Calculated properties

Q: What does DFT (r2SCAN) give for monoclinic PtAg₄Au (C2/m, No. 12)?
A: The mean Bader charge (Pt) is -0.42 e, the mean Bader charge (Ag) is 0.17 e and the mean Bader charge (Au) is -0.27 e.

Task: estimate the r²SCAN+U result for triclinic MgTi₃V₅O₁₆ (P1, No. 1).
Answer: mean Bader charge (Mg) 1.76 e, mean Bader charge (Ti) 2.32 e, mean Bader charge (V) 2.11 e and mean Bader charge (O) -1.21 e

Q: What does DFT (r2SCAN) give for monoclinic Fe₂Ni₆Pt (C2/m, No. 12)?
A: The mean Bader charge (Fe) is 0.59 e, the mean Bader charge (Ni) is -0.05 e and the mean Bader charge (Pt) is -0.86 e.

Q: What does DFT (r2SCAN) give for KOH (Cmc21)?
A: The mean Bader charge (K) is 0.84 e, the mean Bader charge (O) is -1.37 e and the mean Bader charge (H) is 0.53 e.

Task: estimate the DFT (r2SCAN) result for monoclinic K₂NaBO₃ (C2, No. 5).
Answer: mean Bader charge (K) 0.83 e, mean Bader charge (Na) 0.86 e, mean Bader charge (B) 2.36 e and mean Bader charge (O) -1.63 e

Task: estimate the DFT (r2SCAN) result for monoclinic Ba₂EuAlO₅ (P2₁, No. 4).
Answer: mean Bader charge (Ba) 1.56 e, mean Bader charge (Eu) 2.02 e, mean Bader charge (Al) 2.54 e and mean Bader charge (O) -1.53 e

Q: What does DFT (r2SCAN) give for tetragonal Ta₂WRu₅B₂ (P4/mbm, No. 127)?
A: The mean Bader charge (Ta) is 1.40 e, the mean Bader charge (W) is 0.68 e, the mean Bader charge (Ru) is -0.59 e and the mean Bader charge (B) is -0.26 e.

Task: estimate the r²SCAN+U result for triclinic Co₃O₂F₄ (P1̄, No. 2).
Answer: mean Bader charge (Co) 1.71 e, mean Bader charge (O) -1.06 e and mean Bader charge (F) -0.76 e

Q: What does r²SCAN+rVV10 give for monoclinic NaIn₃I₈ (C2/m, No. 12)?
A: The mean Bader charge (Na) is 0.86 e, the mean Bader charge (In) is 1.00 e and the mean Bader charge (I) is -0.48 e.

Q: What does DFT (r2SCAN) give for rhombohedral La₂Pt₆SnB (R3̄m, No. 166)?
A: The mean Bader charge (La) is 1.70 e, the mean Bader charge (Pt) is -0.72 e, the mean Bader charge (Sn) is 0.56 e and the mean Bader charge (B) is 0.36 e.

Task: estimate the r²SCAN+U result for rhombohedral CaFeTi(PO₄)₃ (R3c, No. 161).
Answer: mean Bader charge (Ca) 1.69 e, mean Bader charge (Fe) 2.09 e, mean Bader charge (Ti) 2.50 e, mean Bader charge (P) 3.91 e and mean Bader charge (O) -1.50 e

Q: What does DFT (r2SCAN) give for CeNiSi2 (Cmcm)?
A: The mean Bader charge (Ce) is 1.47 e, the mean Bader charge (Ni) is -0.84 e and the mean Bader charge (Si) is -0.32 e.

Task: estimate the DFT (r2SCAN) result for orthorhombic TaV₃C (Pnma, No. 62).
Answer: mean Bader charge (Ta) 0.47 e, mean Bader charge (V) 0.48 e and mean Bader charge (C) -1.90 e

Task: estimate the DFT (r2SCAN) result for orthorhombic Pd₆Ag₅Au (Cmmm, No. 65).
Answer: mean Bader charge (Pd) -0.10 e, mean Bader charge (Ag) 0.15 e and mean Bader charge (Au) -0.19 e

Q: What does DFT (r2SCAN) give for Ti2Co2Ir2ZnIn (P-4m2)?
A: The mean Bader charge (Ti) is 1.50 e, the mean Bader charge (Co) is -0.22 e, the mean Bader charge (Ir) is -1.64 e, the mean Bader charge (Zn) is 0.30 e and the mean Bader charge (In) is 0.43 e.

Task: estimate the DFT (r2SCAN) result for tetragonal Y₂Ni₄CuGe₃ (P4̄m2, No. 115).
Answer: mean Bader charge (Y) 1.77 e, mean Bader charge (Ni) -0.49 e, mean Bader charge (Cu) -0.22 e and mean Bader charge (Ge) -0.45 e

Task: estimate the r²SCAN+rVV10 result for monoclinic In₃Sn₂GeTe₆ (C2/m, No. 12).
Answer: mean Bader charge (In) 0.67 e, mean Bader charge (Sn) 0.67 e, mean Bader charge (Ge) 0.43 e and mean Bader charge (Te) -0.63 e

Task: estimate the r²SCAN+rVV10 result for orthorhombic SeS (selenium monosulfide) (Fddd, No. 70).
Answer: mean Bader charge (Se) 0.24 e and mean Bader charge (S) -0.24 e

Q: What does r²SCAN+rVV10 give for Ce3Au3Sb4 (I-43d)?
A: The mean Bader charge (Ce) is 1.60 e, the mean Bader charge (Au) is -1.02 e and the mean Bader charge (Sb) is -0.44 e.

Q: What does r²SCAN+U give for Tl2Mn2O7 (Fd-3m)?
A: The mean Bader charge (Tl) is 1.70 e, the mean Bader charge (Mn) is 2.04 e and the mean Bader charge (O) is -1.07 e.

Q: What does r²SCAN+rVV10 give for trigonal Cs₂AgAcI₆ (P3̄m1, No. 164)?
A: The mean Bader charge (Cs) is 0.86 e, the mean Bader charge (Ag) is 0.34 e, the mean Bader charge (Ac) is 1.99 e and the mean Bader charge (I) is -0.68 e.

Q: What does DFT (r2SCAN) give for rhombohedral Ni₃In₂Se₂ (R3̄m, No. 166)?
A: The mean Bader charge (Ni) is -0.03 e, the mean Bader charge (In) is 0.65 e and the mean Bader charge (Se) is -0.61 e.

Q: What does DFT (r2SCAN) give for SrMgZn2In (Imm2)?
A: The mean Bader charge (Sr) is 1.34 e, the mean Bader charge (Mg) is 1.41 e, the mean Bader charge (Zn) is -0.78 e and the mean Bader charge (In) is -1.18 e.

Q: What does r²SCAN+rVV10 give for monoclinic Sc₂IBr₂ (C2/m, No. 12)?
A: The mean Bader charge (Sc) is 1.07 e, the mean Bader charge (I) is -0.67 e and the mean Bader charge (Br) is -0.73 e.